HSE06 on r²SCAN geometries predicts that an O atom (bonded to 1 Ga and 2 Zn; 2.97 Å from the defect) at an O vacancy (charge +2; the missing O was bonded to 4 Zn; nearest metals Zn at 2.3 Å, Zn at 2.4 Å, Zn at 2.4 Å, Zn at 3.3 Å and Zn at 3.4 Å) in amorphous InGaZnO4 (a-InGaZnO4) (remark: such values missed their lab check; a learned potential made the glass) has a nuclear quadrupole coupling constant C_Q of ¹⁷O of 4.84 MHz.

r2SCAN predicts that an O atom (bonded to 3 In and 1 Ga at 1.97 to 2.20 Å) in amorphous InGaO_x (In/Ga = 2/1) (defect-free, quenched sample 8) (remark: such values missed their lab check; a learned potential made the glass) has a nuclear quadrupole coupling constant C_Q of ¹⁷O of 2.81 MHz and a quadrupolar asymmetry parameter η_Q of 0.62.

HSE06 on r²SCAN geometries gives an O atom (bonded to 4 Zn at 1.97 to 1.98 Å) in amorphous InZnO_x (In/Zn = 1/2) (defect-free, quenched sample 5) (remark: such values missed their lab check; a learned potential made the glass) a nuclear quadrupole coupling constant C_Q of ¹⁷O of 1.57 MHz.

HSE06 on r²SCAN geometries predicts that an O atom (bonded to 2 In and 1 Ga; 2.74 Å from the defect) at an O vacancy holding two H (charge 0; as two H on metals; the missing O was bonded to 1 In and 2 Ga; nearest metals Ga at 1.6 Å, Ga at 2.1 Å, In at 2.4 Å, Ga at 3.2 Å and Ga at 3.6 Å) in amorphous InGaO_x (In/Ga = 1/5) (remark: such values missed their lab check; a learned potential made the glass) has a nuclear quadrupole coupling constant C_Q of ¹⁷O of 4.68 MHz.

HSE06 on r²SCAN geometries predicts that an O atom (bonded to 4 Zn; 2.96 Å from the defect) at an O vacancy (charge +2; the missing O was bonded to 4 Zn; nearest metals Zn at 1.9 Å, Zn at 2.1 Å, Zn at 2.4 Å, Zn at 3.0 Å and Zn at 3.3 Å) in amorphous GaZnO_x (Ga/Zn = 1/2) (remark: such values missed their lab check; a learned potential made the glass; the sign means little, as η is near 1) has a nuclear quadrupole coupling constant C_Q of ¹⁷O of -0.84 MHz.

LAK on r²SCAN geometries gives an O atom (bonded to 1 Ga and 3 Zn; 3.61 Å from the defect) at an O vacancy (charge 0; the missing O was bonded to 1 Ga and 2 Zn; nearest metals Zn at 1.4 Å, Ga at 1.7 Å, Zn at 1.9 Å, Ga at 3.1 Å and Ga at 3.4 Å) in amorphous GaZnO_x (Ga/Zn = 1/1) (remark: such values missed their lab check; a learned potential made the glass) a nuclear quadrupole coupling constant C_Q of ¹⁷O of -3.17 MHz.

r2SCAN predicts that an O atom (neighbours Zn at 1.92 Å (which has 4 O), Zn at 2.00 Å (5 O), In at 2.02 Å (4 O); 2.41 Å from the defect) at an O vacancy with one H 2.9 Å away (charge -1; as H on metal; the missing O was bonded to 1 Ga and 2 Zn; the metals nearest to the vacant site are Ga at 1.5 Å, Zn at 1.7 Å, Zn at 1.8 Å, Zn at 2.7 Å and Ga at 3.3 Å) in amorphous In-Ga-Zn oxide (In:Ga:Zn = 1:3:6) (remark: such values missed their lab check; a learned potential made the glass; metals trap two of the electrons, and in HSE06 such forms are almost never as stable as charge +1) has a nuclear quadrupole coupling constant C_Q of ¹⁷O of -4.97 MHz and a quadrupolar asymmetry parameter η_Q of 0.76.

r2SCAN gives an O atom (bonded to 2 Ga and 1 Zn; 3.89 Å from the defect) at an O vacancy (charge 0; the missing O was bonded to 2 Ga and 1 Zn; nearest metals Ga at 1.5 Å, Ga at 1.7 Å, Zn at 2.6 Å, Zn at 3.2 Å and Ga at 3.6 Å) in amorphous GaZnO_x (Ga/Zn = 2/1) (remark: such values missed their lab check; a learned potential made the glass) a nuclear quadrupole coupling constant C_Q of ¹⁷O of 5.21 MHz and a quadrupolar asymmetry parameter η_Q of 0.20.

LAK on r²SCAN geometries gives an O atom (bonded to 2 Ga and 1 Zn; 3.83 Å from the defect) at interstitial H (charge +1; as a hydroxyl; nearest metals Ga at 2.4 Å, Ga at 2.4 Å, Ga at 2.8 Å, Ga at 3.0 Å and Ga at 3.1 Å) in amorphous GaZnO_x (Ga/Zn = 5/1) (remark: such values missed their lab check; a learned potential made the glass) a nuclear quadrupole coupling constant C_Q of ¹⁷O of 4.90 MHz.

r2SCAN predicts that an O atom (bonded to 2 In and 2 Zn; 2.61 Å from the defect) at an O vacancy holding one H (charge +1; as H on metal; the missing O was bonded to 3 In and 1 Zn; nearest metals In at 2.0 Å, In at 2.1 Å, Zn at 2.5 Å, In at 2.6 Å and Zn at 3.2 Å) in amorphous In-Ga-Zn-O (In:Ga:Zn = 2:1:3) (remark: such values missed their lab check; a learned potential made the glass; the sign means little, as η is near 1) has a nuclear quadrupole coupling constant C_Q of ¹⁷O of -2.96 MHz and a quadrupolar asymmetry parameter η_Q of 0.97.

r2SCAN predicts that an O atom (bonded to 2 Ga; 3.24 Å from the defect) at interstitial H (charge -1; as a hydroxyl; nearest metals Ga at 2.4 Å, In at 2.6 Å, Ga at 2.7 Å, Ga at 2.8 Å and Ga at 3.1 Å) in amorphous InGaO_x (In/Ga = 1/2) (remark: such values missed their lab check; a learned potential made the glass; metals trap two of the electrons, and in HSE06 such forms are almost never as stable as charge +1; includes a lasting rearrangement of the glass) has a nuclear quadrupole coupling constant C_Q of ¹⁷O of -5.91 MHz and a quadrupolar asymmetry parameter η_Q of 0.67.

HSE06 on r²SCAN geometries predicts that an O atom (bonded to 1 In and 4 Zn; to 1 In and 3 Zn without the defect; 2.95 Å from the defect) at interstitial H (charge +1; as a hydroxyl; nearest metals Zn at 2.4 Å, In at 2.5 Å, Zn at 2.5 Å, In at 2.6 Å and Zn at 2.7 Å) in amorphous In-Ga-Zn-O (In:Ga:Zn = 1:1:4) (remark: such values missed their lab check; a learned potential made the glass; includes a lasting rearrangement of the glass) has a nuclear quadrupole coupling constant C_Q of ¹⁷O of 2.41 MHz.

LAK on r²SCAN geometries predicts that an O atom (bonded to 2 In and 2 Ga; to 2 In and 1 Ga without the defect; 3.44 Å from the defect) at an O vacancy with one H 3.3 Å away (charge -1; as H on metal; the missing O was bonded to 1 In and 2 Ga; the metals nearest to the vacant site are In at 1.5 Å, Ga at 1.7 Å, Ga at 2.7 Å, Ga at 3.5 Å and In at 3.7 Å) in amorphous In-Ga oxide (In:Ga = 1:1) (remark: such values missed their lab check; a learned potential made the glass; metals trap two of the electrons, and in HSE06 such forms are almost never as stable as charge +1) has a nuclear quadrupole coupling constant C_Q of ¹⁷O of -2.13 MHz.

LAK on r²SCAN geometries predicts that an O atom (bonded to 1 In and 2 Ga; 2.71 Å from the defect) at an O vacancy holding one H (charge +1; as H on metal; the missing O was bonded to 2 In and 1 Ga; nearest metals Ga at 1.9 Å, In at 1.9 Å, In at 2.5 Å, Ga at 2.9 Å and Zn at 3.0 Å) in amorphous In-Ga-Zn-O (In:Ga:Zn = 2:3:1) (remark: such values missed their lab check; a learned potential made the glass) has a nuclear quadrupole coupling constant C_Q of ¹⁷O of 5.55 MHz.

r2SCAN gives an O atom (bonded to 1 In and 2 Ga; 3.19 Å from the defect) at an O vacancy holding one H (charge -1; as H on metal; the missing O was bonded to 2 In and 2 Ga; nearest metals Ga at 1.6 Å, In at 2.1 Å, Ga at 2.2 Å, In at 2.8 Å and Zn at 3.4 Å) in amorphous In-Ga-Zn-O (In:Ga:Zn = 3:2:1) (remark: such values missed their lab check; a learned potential made the glass; it may ionize in a larger cell; metals trap two of the electrons, and in HSE06 such forms are almost never as stable as charge +1) a nuclear quadrupole coupling constant C_Q of ¹⁷O of 4.50 MHz and a quadrupolar asymmetry parameter η_Q of 0.22.

r2SCAN predicts that an O atom (bonded to 4 In at 2.05 to 2.20 Å) in amorphous In-Ga-Zn oxide (In:Ga:Zn = 2:1:2) (defect-free, quenched sample 7) (remark: such values missed their lab check; a learned potential made the glass) has a nuclear quadrupole coupling constant C_Q of ¹⁷O of -2.33 MHz and a quadrupolar asymmetry parameter η_Q of 0.24.

r2SCAN predicts that an O atom (bonded to 2 In and 2 Zn at 2.00 to 2.19 Å) in amorphous InZnO_x (In/Zn = 2/1) (defect-free, quenched sample 5) (remark: such values missed their lab check; a learned potential made the glass) has a nuclear quadrupole coupling constant C_Q of ¹⁷O of 2.62 MHz and a quadrupolar asymmetry parameter η_Q of 0.45.

HSE06 on r²SCAN geometries predicts that an O atom (bonded to 4 Zn at 1.93 to 1.99 Å) in amorphous InZnO_x (In/Zn = 1/3) (defect-free, quenched sample 6) (remark: such values missed their lab check; a learned potential made the glass) has a nuclear quadrupole coupling constant C_Q of ¹⁷O of -1.75 MHz.

r2SCAN gives an O atom (bonded to 3 Ga; 2.48 Å from the defect) at an O vacancy (charge +2; the missing O was bonded to 3 Ga; nearest metals Ga at 2.1 Å, Ga at 2.1 Å, Ga at 2.2 Å, Ga at 3.1 Å and Ga at 3.1 Å) in amorphous Ga2O3 (remark: such values missed their lab check; a learned potential made the glass) a nuclear quadrupole coupling constant C_Q of ¹⁷O of 5.83 MHz and a quadrupolar asymmetry parameter η_Q of 0.82.

r2SCAN gives an O atom (bonded to 4 In at 2.09 to 2.49 Å) (the higher in coupling of 2 such) in amorphous In-Zn oxide (In:Zn = 5:1) (defect-free, quenched sample 3) (remark: such values missed their lab check; a learned potential made the glass) a nuclear quadrupole coupling constant C_Q of ¹⁷O of 1.66 MHz and a quadrupolar asymmetry parameter η_Q of 0.16.

LAK on r²SCAN geometries predicts that an O atom (bonded to 3 In; 3.53 Å from the defect) at an O vacancy holding one H (charge +1; as H on metal; the missing O was bonded to 2 In and 2 Zn; nearest metals Zn at 1.5 Å, In at 2.2 Å, In at 2.3 Å, Zn at 2.3 Å and Zn at 3.4 Å) in amorphous In-Ga-Zn-O (In:Ga:Zn = 3:1:1) (remark: such values missed their lab check; a learned potential made the glass) has a nuclear quadrupole coupling constant C_Q of ¹⁷O of 4.62 MHz.

HSE06 on r²SCAN geometries gives an O atom (bonded to 4 Zn; 3.45 Å from the defect) at an O vacancy (charge +2; the missing O was bonded to 1 Ga and 2 Zn; nearest metals Zn at 2.0 Å, Zn at 2.7 Å, Ga at 2.7 Å, Zn at 2.8 Å and Zn at 3.0 Å) in amorphous GaZnO_x (Ga/Zn = 1/5) (remark: such values missed their lab check; a learned potential made the glass; includes a lasting rearrangement of the glass) a nuclear quadrupole coupling constant C_Q of ¹⁷O of 2.12 MHz.

r2SCAN predicts that an O atom (bonded to 3 Ga at 1.82 to 1.88 Å) in amorphous In-Ga-Zn-O (In:Ga:Zn = 1:4:1) (defect-free, quenched sample 4) (remark: such values missed their lab check; a learned potential made the glass) has a nuclear quadrupole coupling constant C_Q of ¹⁷O of 5.23 MHz and a quadrupolar asymmetry parameter η_Q of 0.12.

HSE06 on r²SCAN geometries predicts that an O atom (bonded to 2 Ga and 1 Zn; 3.24 Å from the defect) at an O vacancy holding one H (charge -1; as H on metal; the missing O was bonded to 2 Ga and 1 Zn; nearest metals Ga at 1.4 Å, Ga at 2.1 Å, Zn at 2.6 Å, Ga at 2.9 Å and Ga at 3.1 Å) in amorphous In-Ga-Zn-O (In:Ga:Zn = 1:2:1) (remark: such values missed their lab check; a learned potential made the glass; it may ionize in a larger cell; metals trap two of the electrons, and in HSE06 such forms are almost never as stable as charge +1) has a nuclear quadrupole coupling constant C_Q of ¹⁷O of 5.48 MHz.